Calculations on an In atom (neighbours O at 2.09, 2.22, 2.24, 2.30 and 2.45 Å; H at 1.79 Å; nearest metal In at 3.11 Å; 1.79 Å from the defect) at an O vacancy holding two H (charge 0; as two H on metals; the missing O was bonded to 3 In and 1 Zn; nearest metals In at 2.0 Å, In at 2.5 Å, Zn at 2.5 Å, In at 2.7 Å and In at 2.8 Å) in non-crystalline In–Ga–Zn oxide with [In]:[Ga]:[Zn] = 5:1:3 with r2SCAN (remark: not checked against measurements; a learned potential made the glass; includes a lasting rearrangement of the glass; with the core hole its sign may differ) yield an In 1s binding energy shift without final-state effects, relative to the In average in the defect-free film of 0.28 eV and an initial-state ΔBE(In 1s) vs. the same atom without the defect of 0.37 eV.

Calculations on polar orthorhombic (Pca21) Hf₀.₅Zr₀.₅O₂ with Gd on 6.25% of the cation sites and compensating vacancies on 1.56% of the O sites ((111) film, biaxial strain ε = -1%, one quasi-random cation arrangement in a Hf₁₅Zr₁₅Gd₂O₆₃ cell) with r²SCAN+rVV10 (remark: not checked against measurements) yield a lattice constant a of 5.240 angstrom, a cell length b of 5.043 angstrom and a unit-cell dimension along the c axis of 5.087 angstrom.

With r²SCAN-D4/SMD//B3LYP-D4, we obtain for the aqueous cleavage of the B-N bond of B(OH)2-NHBH2 (a cluster model of boron nitride) by acid hydrolysis with H3O⁺ (3 further explicit waters, etchant at 1 mol/L, associative path) (remark: this method missed its lab check; in ωB97M-V/SMD it lies below a neighboring minimum, so is no barrier from that side; probably too high, as the hydronium must stay beside the bond) a relative Gibbs energy of TS3 (B-N scission and H transfer, 25 °C, separated reactants = 0) of 64.8 kJ/mol.

With r²SCAN+rVV10, we obtain for CF4 adsorbed on θ-TaN(0001), with a full layer of NH in the places of the next N (coverage 1.12 per nm², intact) (remark: an idealized termination) a Q_Bader(adsorbate), net of -0.02 e and an adsorbate-induced work function change of -0.03 eV.